{"formula": "Co2CuAl", "sg": "P4/mmm", "xc": "LDA", "density of states within about 0.2 eV of the Fermi level [states/eV per atom]": 1.179, "mean Fermi velocity [10⁵ m/s]": 1.973, "spin polarisation near the Fermi level [%]": -74.39, "largest spin moment on one atom [μB]": 1.032}
{"formula": "Mo2NiCo", "sg": "P4/mmm, No. 123", "case": "lattice fixed to that of Mo2RhCo", "xc": "v2-sregTM", "remark": "doubtful", "mean Fermi velocity [10⁵ m/s]": 3.893}
{"formula": "ThCuPO", "sg": "P4/nmm, No. 129", "case": "+1% isotropic strain within the (110) plane", "xc": "r²SCAN", "reflectance at 589 nm [%]": 41.87, "refractive index at 589 nm": 4.235, "extinction coefficient at 589 nm": 1.319, "refractive index at 193 nm": 2.418, "extinction coefficient at 193 nm": 1.842}
{"formula": "CSe2", "sg": "P42/mnm", "case": "at 4.5 GPa", "xc": "HLE17", "remark": "doubtful", "hole mass (harmonic mean over directions) [m_e]": 0.600}
{"formula": "YTi2S4I", "sg": "P4/mmm, No. 123", "case": "(001) biaxial strain, ε∥ = -3%, ε⊥ = 0", "xc": "PBEsol", "density of states within about 0.2 eV of the Fermi level [states/eV per atom]": 0.463, "energy relative to the unstrained cell [meV/atom]": 36.43, "mean in-plane stress, positive in tension [GPa]": -8.326}
{"formula": "Sb3Te4", "sg": "P63/m, No. 176", "case": "lattice fixed to that of Sb3Se4", "xc": "SG4", "computed band gap [eV]": 0.0}
{"formula": "BaMnAlIn2", "sg": "P4/mmm, No. 123", "xc": "PBEsol", "formation energy [eV/atom]": -0.2}
{"formula": "NiAuAl4", "sg": "P3m1", "xc": "EAM (force field)", "remark": "doubtful: it relaxed to a cell whose proportions differ from the given one's by over 8%", "shear modulus (Hill average) [GPa]": 28.19, "Young's modulus (Hill average) [GPa]": 76.92, "elastic constant C11 [GPa]": 158.9, "elastic constant C12 [GPa]": 87.79, "elastic constant C13 [GPa]": 68.94, "elastic constant C33 [GPa]": 107.1}